DFT results

According to SevenNet-l3i5 (machine-learned potential), TiN (001) (6.4 Å film) has a surface energy γ of 1.64 J m⁻².

At the DFT (PBE) level, Pb3GeSn2 (11-20) (space group P3m1) (9.5 Å film) shows a surface energy γ of 0.40 J m⁻².

According to PET-OMat-S (machine-learned potential), B2 AuLu (110) (space group Pm-3m) (12.3 Å film) has a surface energy γ of 0.96 J m⁻².

According to SevenNet-0 (machine-learned potential), NbTiGe2Si2 (100) (space group C2) (6.4 Å film) has a surface energy γ of 1.28 J m⁻².

According to PET-OMAD-S (machine-learned potential), MoIrO5 (110) (space group Amm2) (6.8 Å film) has a surface energy γ of 1.10 J m⁻².

According to PET-OMat-S (machine-learned potential), GaInAsSb (11-20) (space group P3m1) (4.3 Å film) has a surface energy γ of 0.25 J m⁻².

At the DFT (PBEsol) level, the (110) surface of MgHg2 (space group I4/mmm) (10.8 Å film) shows a surface energy γ of 0.39 J m⁻².

At the DFT-LDA level, the (11-20) surface of In3As2Sb (space group P3m1) (4.4 Å film) (remark: doubtful: it includes the strain energy of another functional's geometry) shows a surface energy γ of 0.51 J m⁻².